{"formula": "Si-Ge bond breaking by F⁻(aq) in SiGe modeled as a SiH(GeH3)2-GeH3 cluster", "case": "3 further explicit waters, etchant at 1 mol/L, associative path", "xc": "PBE0-D3(BJ)/SMD//B3LYP-D4", "remark": "this method missed its lab check", "ΔG of the reactant complex vs. separated reactants (25 °C) [kJ mol⁻¹]": 37.3, "Gibbs free energy of the first transition state (Si-F bond formation) relative to the separated reactants at 25 °C [kJ mol⁻¹]": 76.5, "Gibbs free energy of the first intermediate (adduct) relative to the separated reactants at 25 °C [kJ mol⁻¹]": 60.2, "Gibbs energy of the 2nd intermediate with respect to the infinitely separated reactants at 25 °C (bond ruptured, new group attached to the centre) [kJ mol⁻¹]": 85.0, "ΔG(25 °C) for separated reactants → TS3 (H transfer accompanying Si–O formation) [kJ mol⁻¹]": 103.9, "G_rel of the product complex (25 °C, reference: infinitely separated reactants) [kJ mol⁻¹]": 20.3}
{"formula": "wet-etch step in which aqueous OH⁻ breaks the Si-Ge bond of the SiGe cluster model SiH(GeH3)F-GeH3", "case": "3 further explicit waters, etchant at 1 mol/L, associative path", "xc": "ωB97M-V/SMD//B3LYP-D4", "remark": "this method missed its lab check", "ΔG of the reactant complex vs. separated reactants (25 °C) [kJ mol⁻¹]": 36.8, "Gibbs free energy of the first intermediate (adduct) relative to the separated reactants at 25 °C [kJ mol⁻¹]": -25.6, "Gibbs free energy of TS2 (Si–Ge bond cleavage) relative to the separated reactants at 25 °C [kJ mol⁻¹]": -15.4, "Gibbs energy of the 2nd intermediate with respect to the infinitely separated reactants at 25 °C (bond ruptured, new group attached to the centre) [kJ mol⁻¹]": -24.9, "free energy of the H-transfer transition state TS3 relative to the isolated reactants at 25 °C [kJ mol⁻¹]": -17.2, "G_rel of the product complex (25 °C, reference: infinitely separated reactants) [kJ mol⁻¹]": -102.4}
{"formula": "aqueous acid attack by H3O⁺ on cluster-modeled SiCN (Si(OH)3-NHCH3) with hydrolytic Si-N bond rupture", "case": "3 further explicit waters, etchant at 1 mol/L, associative path", "xc": "LC-ωPBE-D3(BJ)/SMD//B3LYP-D4", "remark": "this method missed its lab check", "ΔG of the reactant complex vs. separated reactants (25 °C) [kJ mol⁻¹]": -15.6, "Gibbs free energy of the first transition state (Si-O bond formation) relative to the separated reactants at 25 °C [kJ mol⁻¹]": -3.9, "ΔG(separated reactants → intermediate adduct) at 25 °C [kJ mol⁻¹]": -16.3, "free-energy change from the separated reactants to the second transition state (Si–N bond scission accompanied by hydrogen transfer) at 25 °C [kJ mol⁻¹]": 19.8, "G_rel of the product complex (25 °C, reference: infinitely separated reactants) [kJ mol⁻¹]": -81.2}
{"formula": "Si–Si bond rupture in aqueous medium with F⁻ as the etching species (silicon represented by the cluster Si(OH)2F–SiH3)", "case": "3 further explicit waters, etchant at 1 mol/L, associative path", "xc": "r2SCAN-D4/SMD//B3LYP-D4", "remark": "this method missed its lab check", "ΔG of the reactant complex vs. separated reactants (25 °C) [kJ mol⁻¹]": 4.1, "Gibbs free energy of the first transition state (Si-F bond formation) relative to the separated reactants at 25 °C [kJ mol⁻¹]": 14.3, "Gibbs free energy of the first intermediate (adduct) relative to the separated reactants at 25 °C [kJ mol⁻¹]": -3.5, "free energy of the Si–Si cleavage transition state TS2 at 25 °C relative to the reactants at infinite separation [kJ mol⁻¹]": 47.6, "Gibbs energy of the 2nd intermediate with respect to the infinitely separated reactants at 25 °C (bond ruptured, new group attached to the centre) [kJ mol⁻¹]": 16.2, "G_rel of the product complex (25 °C, reference: infinitely separated reactants) [kJ mol⁻¹]": -109.4}
{"formula": "Si-Si bond cleavage in Si(OH)3-SiH3 (a cluster model of silicon) by HF2⁻ in aqueous solution", "case": "2 further explicit waters, etchant at 1 mol/L, associative path", "xc": "LC-ωPBE-D3(BJ)/SMD//B3LYP-D4", "remark": "this method missed its lab check", "ΔG of the reactant complex vs. separated reactants (25 °C) [kJ mol⁻¹]": 9.0, "Gibbs free energy of the first transition state (Si-F bond formation) relative to the separated reactants at 25 °C [kJ mol⁻¹]": 54.0, "ΔG(separated reactants → intermediate adduct) at 25 °C [kJ mol⁻¹]": 30.9, "Gibbs free energy of TS2 (Si–Si cleavage and H transfer) relative to the separated reactants at 25 °C [kJ mol⁻¹]": 73.5, "G_rel of the product complex (25 °C, reference: infinitely separated reactants) [kJ mol⁻¹]": -95.8}
{"formula": "aqueous H2O2 etch step on an oxidized Ti nitride surface (cluster Ti(OH)3-NH2, Ti-N bond broken, O-O bond kept)", "case": "3 further explicit waters, etchant at 1 mol/L, a path on which the metal first binds the new group", "xc": "ωB97M-V/SMD//B3LYP-D4", "remark": "this method missed its lab check; includes the metal's uptake of water; the metal may hold too few waters", "ΔG of the reactant complex vs. separated reactants (25 °C) [kJ mol⁻¹]": -7.8, "Gibbs free energy of the first transition state (Ti-O bond formation) relative to the separated reactants at 25 °C [kJ mol⁻¹]": -0.2, "ΔG of the first intermediate (bond unbroken, new non-aqua ligand on the metal) vs. separated reactants at 25 °C [kJ mol⁻¹]": -9.8, "Gibbs energy ΔG of transition state 2 (transfer of hydrogen) relative to the infinitely separated reactants at 25 °C [kJ mol⁻¹]": 39.6, "ΔG(separated reactants → Int2) at 25 °C, with the bond still intact and a new ligand other than water on the metal [kJ mol⁻¹]": -12.4, "ΔG(25 °C) for separated reactants → TS3 (H transfer accompanying Ti–O formation) [kJ mol⁻¹]": -12.2}
{"formula": "the aqueous cleavage of the B-O bond of B(OH)2-OSi(OH)3 (a cluster model of borosilicate glass) by HF with H3O⁺", "case": "3 further explicit waters, etchant at 1 mol/L, its parts already together, associative path", "xc": "LC-ωPBE-D3(BJ)/SMD//B3LYP-D4", "remark": "this method missed its lab check", "ΔG of the reactant complex vs. separated reactants (25 °C) [kJ mol⁻¹]": 27.2, "free energy of TS1 (B–F formation with H transfer) relative to the isolated reactants at 25 °C [kJ mol⁻¹]": 49.6, "Gibbs free energy of the first intermediate (adduct) relative to the separated reactants at 25 °C [kJ mol⁻¹]": 17.5, "ΔG(separated reactants → adduct Int2) at 25 °C [kJ mol⁻¹]": 6.3, "TS3 free energy relative to infinitely separated reactants (B–O scission with 2 H transfers, T = 25 °C) [kJ mol⁻¹]": 51.6, "G_rel of the product complex (25 °C, reference: infinitely separated reactants) [kJ mol⁻¹]": 31.5}
{"formula": "Si–O bond cleavage in Si(OH)2F-OSi(OH)3 (SiO2 cluster model) by HF2⁻ and NH4⁺ in aqueous solution", "case": "3 further explicit waters, etchant at 1 mol/L, its parts already together, associative path", "xc": "PBE0-D3(BJ)/SMD//B3LYP-D4", "remark": "this method missed its lab check", "ΔG of the reactant complex vs. separated reactants (25 °C) [kJ mol⁻¹]": -1.5, "Gibbs free energy of the first transition state (Si-F bond formation) relative to the separated reactants at 25 °C [kJ mol⁻¹]": 23.7, "Gibbs free energy of the first intermediate (adduct) relative to the separated reactants at 25 °C [kJ mol⁻¹]": 8.7, "ΔG(separated reactants → adduct Int2) at 25 °C [kJ mol⁻¹]": 38.3, "free energy of the third transition state (Si-O bond breaking) with respect to the isolated reactants at 25 °C [kJ mol⁻¹]": 43.4, "G_rel of the product complex (25 °C, reference: infinitely separated reactants) [kJ mol⁻¹]": -7.4}
{"formula": "Si-H bond oxidation by aqueous HO2⁻ (SiGe cluster model Si(GeH3)(SiH3)2-H)", "case": "3 further explicit waters, etchant at 1 mol/L, multistep oxidation", "xc": "PBE0-D3(BJ)/SMD//B3LYP-D4", "remark": "this method missed its lab check", "ΔG of the reactant complex vs. separated reactants (25 °C) [kJ mol⁻¹]": 34.5, "Gibbs free energy of the first transition state (Si-O bond formation) relative to the separated reactants at 25 °C [kJ mol⁻¹]": 38.9, "ΔG(separated reactants → intermediate adduct) at 25 °C [kJ mol⁻¹]": 21.3, "Gibbs free energy change from the free reactants to the second transition state (H–O bond forms as the Si–H and O–O bonds break) at 25 °C [kJ mol⁻¹]": 79.2, "G_rel of the product complex (25 °C, reference: infinitely separated reactants) [kJ mol⁻¹]": -405.4}
{"formula": "hydrolytic Si–N scission by the acid H3O⁺(aq) in a Si(NH2)3-NHSi(NH2)3 cluster representing silicon nitride", "case": "3 further explicit waters, etchant at 1 mol/L, associative path", "xc": "LC-ωPBE-D3(BJ)/SMD//B3LYP-D4", "remark": "this method missed its lab check", "ΔG of the reactant complex vs. separated reactants (25 °C) [kJ mol⁻¹]": -47.3, "Gibbs free energy of the first transition state (Si-O bond formation) relative to the separated reactants at 25 °C [kJ mol⁻¹]": -13.9, "Gibbs free energy of the first intermediate (adduct) relative to the separated reactants at 25 °C [kJ mol⁻¹]": -37.8, "ΔG(separated reactants → adduct Int2) at 25 °C [kJ mol⁻¹]": -60.9, "free energy of the H-transfer transition state TS3 relative to the isolated reactants at 25 °C [kJ mol⁻¹]": -56.8, "ΔG(INT3, adduct) vs. separated reactants at 25 °C [kJ mol⁻¹]": -93.7}
{"formula": "splitting of the Si–Si bond of the SiGe model cluster SiH(GeH3)2-SiH3 in water with HF2⁻ as the etching species", "case": "3 further explicit waters, etchant at 1 mol/L, associative path", "xc": "PBE0-D3(BJ)/SMD//B3LYP-D4", "remark": "this method missed its lab check", "ΔG of the reactant complex vs. separated reactants (25 °C) [kJ mol⁻¹]": 28.7, "free energy of activation from the separated reactants to the first transition state at 25 °C (Si–F bond formation with 2 hydrogen transfers) [kJ mol⁻¹]": 76.6, "Gibbs free energy of the first intermediate (adduct) relative to the separated reactants at 25 °C [kJ mol⁻¹]": 65.1, "Gibbs energy of the 2nd intermediate with respect to the infinitely separated reactants at 25 °C (bond ruptured, new group attached to the centre) [kJ mol⁻¹]": 118.3, "free energy at 25 °C of the third activated complex (2 hydrogen transfers) with the separated reactants taken as zero [kJ mol⁻¹]": 126.3, "G_rel of the product complex (25 °C, reference: infinitely separated reactants) [kJ mol⁻¹]": -16.1}
{"formula": "the aqueous cleavage of the In-O bond of In(OH)F(H2O)-OIn(OH)2(H2O) (a cluster model of In2O3) by water", "case": "3 further explicit waters, in pure water, hydrolysis", "xc": "PBE0-D3(BJ)/SMD//B3LYP-D4", "remark": "this method missed its lab check; includes the metal's uptake of water; the metal may hold too few waters; forms with a further bridge, which can be much lower, were left out", "ΔG of the reactant complex vs. separated reactants (25 °C) [kJ mol⁻¹]": -42.4, "ΔG_TS relative to the free reactants for In–O bond scission at 25 °C [kJ mol⁻¹]": -0.8, "G_rel of the product complex (25 °C, reference: infinitely separated reactants) [kJ mol⁻¹]": -15.4}
{"formula": "the aqueous cleavage of the Si-Si bond of Si(OSiH3)(SiH3)2-SiH3 (a cluster model of silicon under its native oxide) by water", "case": "3 further explicit waters, in pure water, associative path", "xc": "ωB97M-V/C-PCM//B3LYP-D4", "remark": "this method missed its lab check", "ΔG of the reactant complex vs. separated reactants (25 °C) [kJ mol⁻¹]": 32.2, "free energy of activation from the separated reactants to the first transition state at 25 °C (Si–O bond formation with 2 hydrogen transfers) [kJ mol⁻¹]": 108.7, "Gibbs free energy of the first intermediate (adduct) relative to the separated reactants at 25 °C [kJ mol⁻¹]": 108.3, "free energy of the Si–Si cleavage transition state TS2 at 25 °C relative to the reactants at infinite separation [kJ mol⁻¹]": 122.3, "Gibbs energy of the 2nd intermediate with respect to the infinitely separated reactants at 25 °C (bond ruptured, new group attached to the centre) [kJ mol⁻¹]": 117.4, "G_rel of the product complex (25 °C, reference: infinitely separated reactants) [kJ mol⁻¹]": -67.4}
{"formula": "wet-etch step in which aqueous OH⁻ breaks the Si-O bond of the SiO2 cluster model Si(OH)2F-OSi(OH)3", "case": "1 further explicit water, etchant at 1 mol/L, associative path", "xc": "PBE0-D3(BJ)/SMD//B3LYP-D4", "remark": "this method missed its lab check; with so few waters the separated reactants lie too high, so the etchant seems too reactive", "ΔG of the reactant complex vs. separated reactants (25 °C) [kJ mol⁻¹]": -67.2, "free energy of TS1 (Si–O formation with H transfer) relative to the isolated reactants at 25 °C [kJ mol⁻¹]": -21.3, "ΔG(separated reactants → intermediate adduct) at 25 °C [kJ mol⁻¹]": -58.9, "Gibbs free energy of TS2 (Si–O bond cleavage) relative to the separated reactants at 25 °C [kJ mol⁻¹]": -21.8, "G_rel of the product complex (25 °C, reference: infinitely separated reactants) [kJ mol⁻¹]": -52.4}
{"formula": "cleavage of the Hf–O bond by HCl in water for the Hf(OH)2F-OHf(OH)3 cluster model of HfO2", "case": "3 further explicit waters, etchant at 1 mol/L, its parts already together, a path on which the metal first binds the new group", "xc": "PBE0-D3(BJ)/SMD//B3LYP-D4", "remark": "this method missed its lab check; includes the metal's uptake of water; the metal may hold too few waters; forms with a further bridge, which can be much lower, were left out", "ΔG of the reactant complex vs. separated reactants (25 °C) [kJ mol⁻¹]": -98.7, "Gibbs free energy of the first transition state (Hf-Cl bond formation) relative to the separated reactants at 25 °C [kJ mol⁻¹]": -80.7, "ΔG(INT) relative to isolated reactants (bond unbroken, new metal-bound group other than H₂O, T = 25 °C) [kJ mol⁻¹]": -120.9, "Gibbs free energy of TS2 (Hf–O bond cleavage) relative to the separated reactants at 25 °C [kJ mol⁻¹]": -71.0, "G_rel of the product complex (25 °C, reference: infinitely separated reactants) [kJ mol⁻¹]": -81.6}
{"formula": "oxidation of the Ge-Sn bond in the GeSn cluster model GeH3-SnH3 by aqueous peracetic acid", "case": "3 further explicit waters, etchant at 1 mol/L, one-step oxidation", "xc": "PBE0-D3(BJ)/SMD//B3LYP-D4", "remark": "this method missed its lab check", "ΔG of the reactant complex vs. separated reactants (25 °C) [kJ mol⁻¹]": 21.1, "free energy of activation (ΔG‡) measured from the separate reactants for rupture of the Ge-Sn and O-O bonds to give new Ge-O and Sn-O bonds at 25 °C [kJ mol⁻¹]": 117.9, "G_rel of the product complex (25 °C, reference: infinitely separated reactants) [kJ mol⁻¹]": -326.4}
{"formula": "the aqueous cleavage of the Ge-S bond of GeH2(OH)-SGeH3 (a cluster model of GeS2) by H3PO4", "case": "3 further explicit waters, etchant at 1 mol/L, direct path with no adduct", "xc": "r2SCAN-D4/SMD//B3LYP-D4", "remark": "this method missed its lab check", "ΔG of the reactant complex vs. separated reactants (25 °C) [kJ mol⁻¹]": 14.1, "free-energy barrier from the separated reactants at 25 °C for forming Ge–O and breaking Ge–S with 2 H transfers [kJ mol⁻¹]": 68.9, "G_rel of the product complex (25 °C, reference: infinitely separated reactants) [kJ mol⁻¹]": 32.2}
{"formula": "the aqueous oxidation of the Si-C bond of Si(OH)3-CH3 (a cluster model of a low-k organosilicate) by H2O2", "case": "3 further explicit waters, etchant at 1 mol/L, multistep oxidation", "xc": "ωB97M-V/SMD//B3LYP-D4", "remark": "this method missed its lab check", "ΔG of the reactant complex vs. separated reactants (25 °C) [kJ mol⁻¹]": 19.0, "ΔG(separated reactants → intermediate adduct) at 25 °C [kJ mol⁻¹]": 106.0, "G_rel of the product complex (25 °C, reference: infinitely separated reactants) [kJ mol⁻¹]": -317.8}
{"formula": "the aqueous oxidation of the Si-Si bond of Si(SiH3)(OH)2-SiH3 (a cluster model of silicon) by H2O2 with HCl", "case": "3 further explicit waters, etchant at 1 mol/L, its parts already together, multistep oxidation", "xc": "ωB97M-V/C-PCM//B3LYP-D4", "remark": "this method missed its lab check", "ΔG of the reactant complex vs. separated reactants (25 °C) [kJ mol⁻¹]": 10.9, "ΔG(separated reactants → intermediate adduct) at 25 °C [kJ mol⁻¹]": 55.7, "relative Gibbs energy of TS2 at 25 °C (forming Si-O, breaking Si-Si and O-O, transferring H, separated reactants = 0) [kJ mol⁻¹]": 84.7, "G_rel of the product complex (25 °C, reference: infinitely separated reactants) [kJ mol⁻¹]": -544.5}
{"formula": "aqueous Si-F bond breaking on post-halogen-etch Si (Si(SiH3)3-F cluster) with NH3 as the attacking species", "case": "3 further explicit waters, etchant at 1 mol/L, associative path", "xc": "ωB97M-V/C-PCM//B3LYP-D4", "remark": "this method missed its lab check", "ΔG of the reactant complex vs. separated reactants (25 °C) [kJ mol⁻¹]": 25.6, "Gibbs free energy of the first transition state (Si-N bond formation) relative to the separated reactants at 25 °C [kJ mol⁻¹]": 54.2, "ΔG(separated reactants → intermediate adduct) at 25 °C [kJ mol⁻¹]": 33.9, "Gibbs free energy of TS2 (Si–F bond cleavage) relative to the separated reactants at 25 °C [kJ mol⁻¹]": 80.6, "G_rel of the product complex (25 °C, reference: infinitely separated reactants) [kJ mol⁻¹]": 69.8}
{"formula": "cleavage of the Si–O bond by H3PO4 in water for the Si(OSiH3)2(OH)-OSiH3 cluster model of SiO2", "case": "3 further explicit waters, etchant at 1 mol/L, associative path", "xc": "PBE0-D3(BJ)/SMD//B3LYP-D4", "remark": "this method missed its lab check", "ΔG of the reactant complex vs. separated reactants (25 °C) [kJ mol⁻¹]": 18.8, "ΔG(separated reactants → intermediate adduct) at 25 °C [kJ mol⁻¹]": 74.2, "Gibbs free energy of TS2 (Si–O bond cleavage) relative to the separated reactants at 25 °C [kJ mol⁻¹]": 75.9, "G_rel of the product complex (25 °C, reference: infinitely separated reactants) [kJ mol⁻¹]": 26.6}
{"formula": "the aqueous cleavage of the Ge-Ge bond of Ge(GeH3)(OH)2-GeH3 (a cluster model of germanium) by H3PO4", "case": "3 further explicit waters, etchant at 1 mol/L, associative path", "xc": "ωB97M-V/SMD//B3LYP-D4", "remark": "this method missed its lab check", "ΔG of the reactant complex vs. separated reactants (25 °C) [kJ mol⁻¹]": 8.7, "free energy of TS1 (Ge–O formation with H transfer) relative to the isolated reactants at 25 °C [kJ mol⁻¹]": 124.5, "Gibbs free energy of the first intermediate (adduct) relative to the separated reactants at 25 °C [kJ mol⁻¹]": 105.1, "free energy of the Ge–Ge cleavage transition state TS2 at 25 °C relative to the reactants at infinite separation [kJ mol⁻¹]": 143.1, "Gibbs energy of the 2nd intermediate with respect to the infinitely separated reactants at 25 °C (bond ruptured, new group attached to the centre) [kJ mol⁻¹]": 124.0, "G_rel of the product complex (25 °C, reference: infinitely separated reactants) [kJ mol⁻¹]": -3.9}
{"formula": "hydrolysis of the Zr–O bond in the ZrO2 cluster model ZrF3-OZr(OH)3 by H2O in aqueous solution", "case": "3 further explicit waters, in pure water, hydrolysis", "xc": "r2SCAN-D4/SMD//B3LYP-D4", "remark": "this method missed its lab check; includes the metal's uptake of water; the metal may hold too few waters; forms with a further bridge, which can be much lower, were left out", "ΔG of the reactant complex vs. separated reactants (25 °C) [kJ mol⁻¹]": -82.7, "ΔG_TS relative to the free reactants for Zr–O bond scission at 25 °C [kJ mol⁻¹]": -39.9, "G_rel of the product complex (25 °C, reference: infinitely separated reactants) [kJ mol⁻¹]": -71.5}
{"formula": "the aqueous cleavage of the Si-Ge bond of SiF3-GeH3 (a cluster model of SiGe) by F⁻", "case": "3 further explicit waters, etchant at 1 mol/L, associative path", "xc": "DLPNO-CCSD(T)/CBS//B3LYP-D4 plus ωB97M-V/SMD solvation", "remark": "this method missed its lab check", "ΔG of the reactant complex vs. separated reactants (25 °C) [kJ mol⁻¹]": 38.9, "Gibbs free energy of the first intermediate (adduct) relative to the separated reactants at 25 °C [kJ mol⁻¹]": -19.3, "Gibbs energy at 25 °C of the second transition state, where the silicon–oxygen bond forms, referenced to infinitely separated reactants [kJ mol⁻¹]": 3.3, "ΔG(separated reactants → adduct Int2) at 25 °C [kJ mol⁻¹]": -3.0, "free energy of the third transition state (Si-Ge bond breaking) with respect to the isolated reactants at 25 °C [kJ mol⁻¹]": 32.2, "relative Gibbs energy of IM3 at 25 °C (bond broken, new group bound to the center, separated reactants = 0) [kJ mol⁻¹]": 9.0}
{"formula": "Si-H cleavage reaction between the HF2⁻ anion and SiGe in aqueous media (cluster model: SiH(GeH3)F-H)", "case": "3 further explicit waters, etchant at 1 mol/L, associative path", "xc": "PBE0-D3(BJ)/SMD//B3LYP-D4", "remark": "this method missed its lab check", "ΔG of the reactant complex vs. separated reactants (25 °C) [kJ mol⁻¹]": 30.4, "ΔG(separated reactants → intermediate adduct) at 25 °C [kJ mol⁻¹]": 14.3, "ΔG_TS2 (Si-H breaking + H transfer, T = 25 °C, relative to the free reactants) [kJ mol⁻¹]": 58.0, "G_rel of the product complex (25 °C, reference: infinitely separated reactants) [kJ mol⁻¹]": -78.6}
{"formula": "aqueous-phase Si-O bond-breaking reaction between the OH⁻ anion and Si(OCH3)2(CH2CH2CH3)-OCH3", "case": "3 further explicit waters, etchant at 1 mol/L, associative path", "xc": "ωB97M-V/SMD//B3LYP-D4", "remark": "this method missed its lab check", "ΔG of the reactant complex vs. separated reactants (25 °C) [kJ mol⁻¹]": 36.2, "Gibbs free energy of the first transition state (Si-O bond formation) relative to the separated reactants at 25 °C [kJ mol⁻¹]": 78.5, "ΔG(separated reactants → intermediate adduct) at 25 °C [kJ mol⁻¹]": 31.8, "free-energy change from the separated reactants to the second transition state (Si–O bond scission accompanied by hydrogen transfer) at 25 °C [kJ mol⁻¹]": 55.9, "G_rel of the product complex (25 °C, reference: infinitely separated reactants) [kJ mol⁻¹]": -4.5}
{"formula": "the aqueous cleavage of the Si-N bond of SiH(NH2)2-NHSiH3 (a cluster model of hydrogen-rich nitride or polysilazane) by F⁻", "case": "3 further explicit waters, etchant at 1 mol/L, associative path", "xc": "r2SCAN-D4/SMD//B3LYP-D4", "remark": "this method missed its lab check", "ΔG of the reactant complex vs. separated reactants (25 °C) [kJ mol⁻¹]": 19.3, "Gibbs free energy of the first transition state (Si-F bond formation) relative to the separated reactants at 25 °C [kJ mol⁻¹]": 46.1, "Gibbs free energy of the first intermediate (adduct) relative to the separated reactants at 25 °C [kJ mol⁻¹]": 26.2, "Gibbs energy ΔG of transition state 2 (transfer of hydrogen) relative to the infinitely separated reactants at 25 °C [kJ mol⁻¹]": 50.5, "ΔG(separated reactants → adduct Int2) at 25 °C [kJ mol⁻¹]": 56.1, "free energy of the third transition state (Si-N bond breaking) with respect to the isolated reactants at 25 °C [kJ mol⁻¹]": 61.3}
{"formula": "aqueous oxidation of the Si-Si bond of Si(SiH3)(CH3)(OH)-SiH3 (a cluster model of silicon with carbon) by HO2⁻", "case": "3 further explicit waters, etchant at 1 mol/L, multistep oxidation", "xc": "LC-ωPBE-D3(BJ)/SMD//B3LYP-D4", "remark": "this method missed its lab check", "ΔG of the reactant complex vs. separated reactants (25 °C) [kJ mol⁻¹]": -8.9, "Gibbs free energy of the first transition state (Si-O bond formation) relative to the separated reactants at 25 °C [kJ mol⁻¹]": 34.2, "ΔG(separated reactants → intermediate adduct) at 25 °C [kJ mol⁻¹]": 33.5, "relative Gibbs energy of TS2 at 25 °C (forming Si-O, breaking Si-Si and O-O, transferring H, separated reactants = 0) [kJ mol⁻¹]": 48.0, "G_rel of the product complex (25 °C, reference: infinitely separated reactants) [kJ mol⁻¹]": -530.9}
{"formula": "the aqueous cleavage of the Si-O bond of Si(OH)3-OSiH3 (a cluster model of SiO2) by H2O2 (keeping its O-O bond)", "case": "3 further explicit waters, etchant at 1 mol/L, associative path", "xc": "LC-ωPBE-D3(BJ)/SMD//B3LYP-D4", "remark": "this method missed its lab check", "ΔG of the reactant complex vs. separated reactants (25 °C) [kJ mol⁻¹]": 22.6, "ΔG(separated reactants → intermediate adduct) at 25 °C [kJ mol⁻¹]": 80.9, "free-energy change from the separated reactants to the second transition state (Si–O bond scission accompanied by hydrogen transfer) at 25 °C [kJ mol⁻¹]": 97.7, "G_rel of the product complex (25 °C, reference: infinitely separated reactants) [kJ mol⁻¹]": 52.7}
{"formula": "Si-O bond-breaking step in wet etching of low-k SiCOH (modeled by the Si(OSiH3)(CH3)2-OSiH3 cluster) by HF in water", "case": "3 further explicit waters, etchant at 1 mol/L, associative path", "xc": "r2SCAN-D4/SMD//B3LYP-D4", "remark": "this method missed its lab check", "ΔG of the reactant complex vs. separated reactants (25 °C) [kJ mol⁻¹]": 30.0, "free energy of activation from the separated reactants to the first transition state at 25 °C (Si–F bond formation with 2 hydrogen transfers) [kJ mol⁻¹]": 79.7, "ΔG(separated reactants → intermediate adduct) at 25 °C [kJ mol⁻¹]": 76.6, "free energy of the second transition state (Si–O bond breaking and 2 hydrogen transfers) with respect to the isolated reactants at 25 °C [kJ mol⁻¹]": 82.1, "G_rel of the product complex (25 °C, reference: infinitely separated reactants) [kJ mol⁻¹]": 21.4}
{"formula": "the aqueous cleavage of the In-P bond of In(OH)2(H2O)-PH2 (a cluster model of InP) by HBr", "case": "3 further explicit waters, etchant at 1 mol/L, its parts already together, a path on which the metal first binds the new group", "xc": "ωB97M-V/C-PCM//B3LYP-D4", "remark": "this method missed its lab check; includes the metal's uptake of water; the metal may hold too few waters", "ΔG of the reactant complex vs. separated reactants (25 °C) [kJ mol⁻¹]": -69.0, "Gibbs free energy of the first transition state (In-Br bond formation) relative to the separated reactants at 25 °C [kJ mol⁻¹]": -55.3, "ΔG(INT) relative to isolated reactants (bond unbroken, new metal-bound group other than H₂O, T = 25 °C) [kJ mol⁻¹]": -77.7, "Gibbs energy of the second transition state relative to the separated reactants (In-O forms, In-P breaks and H transfer, 25 °C) [kJ/mol]": 57.2, "G_rel of the product complex (25 °C, reference: infinitely separated reactants) [kJ mol⁻¹]": -55.1}
{"formula": "aqueous oxidation of the Si-H bond of Si(OSiH3)3-H (a cluster model of silicon's native oxide) by H2O2 with F⁻", "case": "3 further explicit waters, etchant at 1 mol/L, its parts already together, multistep oxidation", "xc": "LC-ωPBE-D3(BJ)/SMD//B3LYP-D4", "remark": "this method missed its lab check", "ΔG of the reactant complex vs. separated reactants (25 °C) [kJ mol⁻¹]": 33.7, "free energy of TS1 (Si–O formation with H transfer) relative to the isolated reactants at 25 °C [kJ mol⁻¹]": 60.2, "ΔG(separated reactants → intermediate adduct) at 25 °C [kJ mol⁻¹]": 54.1, "Gibbs energy of the second transition state relative to the separated reactants (H-O forms, Si-H breaks, O-O breaks and 2 H transfers, 25 °C) [kJ/mol]": 131.9, "G_rel of the product complex (25 °C, reference: infinitely separated reactants) [kJ mol⁻¹]": -428.3}